Simulation summary

With DD-RSH-CAM, we obtain for MgBe$_3$S$_4$ (Pmn2$_1$) a theoretical DD-RSH-CAM minimum direct gap minus fundamental gap of 0.17 eV.

Calculations on AgZn$_2$InTe$_4$ (I$\bar{4}$2m) with r2SCAN+rVV10 yield a magnetic moment of 0.00 μ_B/atom.

Calculations on CaAl$_2$SiN$_4$ (P3$_1$21) with r²SCAN yield an ε$_∞$ (r2SCAN) of 4.50.

Calculations on Sc$_2$TeSe$_2$ (R$\bar{3}$m) with r2SCAN+rVV10 yield an E$_{form}$ of -1.72 eV/atom.